With r2SCAN, we obtain for LaCo₅Ga₇ (Imm2, #44) an ωp of 3.48 eV, a root-mean-square Fermi velocity of 4.16 ×10⁵ m/s, a λ × ρ0 of 21.0 ×10⁻¹⁶ Ω m², a plasma frequency along the direction where it is lowest of 3.35 eV, a largest intraband plasma frequency of 3.69 eV and a resistivity scaling figure of merit ρλ for the best axis of 17.8 ×10⁻¹⁶ Ω m².